Task: estimate the DFT (r2SCAN) result for WPd₄Cu in Pmmm, orthorhombic.
Answer: number of electrons in occupied 5d states per W atom 4.8, mean energy of the filled tungsten 5d states measured from the Fermi level -3.16 eV, number of electrons in occupied 4d states per Pd atom 9.3, mean energy of the filled palladium 4d states measured from the Fermi level -3.23 eV, number of electrons in occupied 3d states per Cu atom 9.8 and mean energy of the filled copper 3d states measured from the Fermi level -2.26 eV